First-principles data

thermal ALD of NiSi on Ni/Si-terminated NiSi(111) from Ni(CH2CHCH2)2, then Si2Cl6, then H2, doses: 10 Pa for 2 s then 100 Pa for 10 s then 100 Pa for 10 s, with 5 s purges by a mean-field microkinetic model on r²SCAN+rVV10//rev-vdW-DF2 (worse than guessing on published processes) (remark: this model missed its lab check; growth from the precursor alone may be false; the model has no sink for the precursor's carbon, so any that stays limits growth; unlimited, CVD-like growth from an endless supply of gas, off the film's composition, with solid C favoured; the precursor alone deposits more if its residues can form a compound) -> net Ni growth per cycle at 400 °C 3.3 atoms/nm², net Si growth per cycle at 400 °C 0.00 atoms/nm²
thermal ALD of Ni2Si on Ni-terminated δ-Ni2Si(100) (axes b < a < c) from NiCp(NO), then SiH3Cl, doses: 10 Pa for 2 s then 100 Pa for 10 s, with 5 s purges by a mean-field microkinetic model on r²SCAN+rVV10//rev-vdW-DF2 (worse than guessing on published processes) (remark: this model missed its lab check; the precursor already loosens a ligand as it lands; the model has no sink for the precursor's carbon, so any that stays limits growth; some by-products' volatility is assumed; saturation is unsure, as dense layers rebuild the surface; no growth of Ni2Si, with solid SiC favoured; that may be false, as this functional puts deposition too far uphill; not yet steady; a gap in growth may be false, as a full layer can jam in the model) -> net Ni growth per cycle at 400 °C 0.0059 atoms/nm², net Si growth per cycle at 400 °C 0.012 atoms/nm²
thermal ALD cycle Ni(CO)4 → purge → SiCl4 → purge → H2 → purge for NiSi2 on the Si-terminated (111) surface of NiSi2, doses: 10 Pa for 2 s then 100 Pa for 10 s then 100 Pa for 10 s, with 5 s purges by a mean-field microkinetic model on rev-vdW-DF2 (worse than guessing on published processes) (remark: this model missed its lab check; growth from the precursor alone may be false; the model has no sink for the precursor's carbon, so any that stays limits growth; saturation is unsure, as dense layers rebuild the surface; no growth of NiSi2, with solid SiC favoured; that may be false, as this functional puts deposition too far uphill) -> net Ni growth per cycle at 100 °C 0.00 atoms/nm², net Si growth per cycle at 100 °C 0.00 atoms/nm²